Simulation summary

Compound; Space group; System; Theory; V/N [A^3/atom]
monoclinic CuCd2InSe4; Cm, #8; -; r2SCAN meta-GGA; 26.7
monoclinic Zr4AsSe5; C2/m, #12; -; MACE-MPA-0 (machine-learned potential); 24.0
Mo3GaC2; P63/mmc; -; PET-OMat-S (machine-learned potential); 12.4
tetragonal Ni6CuAgGa4; I4/mmm, #139; +2% biaxial strain in the (100) plane; HSE06 hybrid DFT; 12.5